Simulation summary

Within vdW-DF3-opt2, As6P6Ru4Y (R-3) (remark: doubtful: it includes the strain energy of another functional's geometry) is found to have a mixing enthalpy with respect to Im-3 YRu4P12 and Im-3 YRu4As12 of 28.35 meV per atom.